Calculated properties

Al at the Σ19 (331)[1-10] symmetric tilt grain boundary in fcc Cu (substituting for Cu, 0.9 solute atoms per nm²) was studied in LAK + Landauer transport (remark: the same calculation in r2SCAN missed its lab check on pure metals' clean boundaries; may not be converged), where its specific resistance added to the clean boundary's equals 0.014 fΩ m², its specific resistance equals 0.278 fΩ m², its mean electron reflection probability equals 24.3 % and its Landauer conductance per area equals 0.8735 ×10¹⁵ S/m².
Within PBEsol+SOC + Landauer transport, Ru at the Σ3 (111) symmetric tilt boundary about [1-10] in bcc W (on W sites, solute coverage 1.44 atoms/nm²) (remark: the same calculation in r2SCAN missed its lab check on pure metals' clean boundaries; may not be converged) is found to have a specific resistance added to the clean boundary's of 0.020 fΩ m², a specific resistance of 1.46 fΩ m², a mean electron reflection probability of 53.6 % and a Landauer conductance per area of 0.3675 ×10¹⁵ S/m².